Simulation summary

Compound; Symmetry; System; Method; Remark; Result
AlGa5N3As3; No. 156; -1.2% equibiaxial strain in (0001); r2SCAN; -; "density of states within about 0.4 eV of the Fermi level 0.100 states/eV per atom; energy relative to the unstrained cell 3.378 meV/atom; mean in-plane stress, positive in tension -2.704 GPa"
ordered In0.6Sc0.4N; No. 12; -; AK13; -; theoretical band gap 1.9 eV
C6F6; No. 14; -; LDA; -; hole mass (harmonic mean over directions) 3.156 m_e
Al2ScLaO6; No. 164; +1.5% [11-20] uniaxial strain, lateral dimensions fixed; HSE06; -; "onset of strong absorption (10 per μm) 5.564 eV; reflectance at 589 nm 9.990 %; refractive index at 589 nm 1.924; extinction coefficient at 589 nm 0.000; refractive index at 193 nm 2.512; extinction coefficient at 193 nm 0.489"
W3Si2; No. 127; keeping the Nb3Si2 lattice; r2SCAN; -; "mean distance to the nearest neighbour 2.605 Å; mean distance from the W site to its first shell of neighbours 2.636 Å"
Cu4NiS5; No. 82; -; HSE06; doubtful: it includes the strain energy of another functional's geometry; formation energy -0.1 eV per atom
RuNb5; No. 123; -; MACE-MPA-0 (machine-learned potential); -; bulk modulus 214 GPa
In2YNaI6; No. 146; -; PET-OMat-S (machine-learned potential); -; volume 45 Å³ per atom
LuSeO3F; No. 2; -; vdW-DF-cx; doubtful: it includes the strain energy of another functional's geometry; formation energy -2.3 eV per atom
titanium diselenide; No. 186; -; r2SCAN+D3(BJ); -; density of states within about 0.2 eV of the Fermi level 0.258 states/eV per atom
Ta2Nb2C5; Cm; +2.4% biaxial strain in the (001) plane; optB88-vdW; -; density of states within about 0.2 eV of the Fermi level 0.401 states/eV per atom
Sn2PdPt3Y2; No. 156; -; r2SCAN+SOC; -; density of states within about 0.2 eV of the Fermi level 0.422 states/eV per atom
C8H7SbTe2; P21; -1% biaxial strain in the (001) plane; LDA; -; theoretical smallest direct gap 0.602 eV
Sc3In2BN6; No. 6; -; HSE06; doubtful; hole mass (harmonic mean over directions) 0.721 m_e
Co6Ta7; No. 166; uniaxial [0001] strain of +2%; r2SCAN; -; mean transverse strain -0.542 %
Mg3OSe2; No. 71; -; r2SCAN; -; formation energy -1.7 eV per atom